{"compound": "Pmc21 ScAlN2(010) [wurtzite (10-10)] on P42/mnm MnF2(100)", "method": "r²SCAN+rVV10 with HSE06 band edges", "hole barrier from the film into the substrate [eV]": 0.72, "electron barrier from the substrate into the film [eV]": 0.11}